Calculated properties

Task: estimate the DFT (r2SCAN) result for AgCoSe4 (space group P2/m).
Answer: nearest neighbours (Co–Se) 2.37 Å and nearest neighbours (Ag–Se) 2.54 Å

Task: estimate the r2SCAN+U result for calcium magnesium nickel oxide (CaMg30NiO32) (space group P4/mmm).
Answer: nearest neighbours (Mg–O) 2.01 Å, nearest neighbours (Ni–O) 2.10 Å and nearest neighbours (Ca–O) 2.22 Å

Q: What does DFT (r2SCAN) give for rubidium tungsten molybdenum nitride (Rb2WMoN4) (space group I-4)?
A: The nearest neighbours (W–N) is 1.88 Å, the nearest neighbours (Mo–N) is 1.89 Å and the nearest neighbours (Rb–N) is 3.21 Å.

Q: What does r2SCAN+rVV10 give for C9H7NaO7 (space group P-1)?
A: The nearest neighbours (H–O) is 0.97 Å, the nearest neighbours (H–C) is 1.08 Å, the nearest neighbours (C–O) is 1.22 Å, the nearest neighbours (C–C) is 1.39 Å and the nearest neighbours (Na–O) is 2.32 Å.

Task: estimate the DFT (r2SCAN) result for Mn4Se2S3 (space group C2/m).
Answer: nearest neighbours (Mn–S) 2.50 Å and nearest neighbours (Mn–Se) 2.53 Å

Q: What does DFT (r2SCAN) give for intermetallic FeAuAl2 (space group P4/mmm)?
A: The nearest neighbours (Au–Al) is 2.65 Å and the nearest neighbours (Fe–Al) is 2.65 Å.

Task: estimate the DFT (r2SCAN) result for yttrium rhodium silver boride (Y2Rh5AgB2) (space group P4/mbm).
Answer: nearest neighbours (Rh–B) 2.21 Å, nearest neighbours (Y–B) 2.71 Å and nearest neighbours (Rh–Ag) 2.78 Å

Task: estimate the DFT (r2SCAN) result for Mg2GaSi (space group P21/m).
Answer: nearest neighbours (Ga–Si) 2.46 Å, nearest neighbours (Mg–Ga) 2.69 Å and nearest neighbours (Mg–Si) 2.71 Å